Formula, Symmetry, Case, Functional, Mean NN distance [angstrom], Film thickness (nucleus to nucleus) [angstrom], Smallest interatomic separation [angstrom]
Y₃AuZn₂ (110), P4/mmm, slab thickness = 7.5 Å, r2SCAN, 3.019, 5.065, 2.949